Computed values

When B substituting for O (BO) (site 1 of 2) in BaNi₄O₈ (space group #166) (substituted fraction x = 1/16) is calculated with PBEsol (remark: doubtful: a label or description may not fit the structure that was computed), the substitution energy is 0.10 eV.